Calculated properties

Compound  Space group  System  Method  Remark  dρ_0/dc (c → 0) [μΩ cm per at.%]
cubic Al<sub>2</sub>La  Fd-3m, no. 227  Cl interstitial defect (Cl<sub>i</sub>)  r²SCAN + defect scattering theory  not checked against measurements  39.4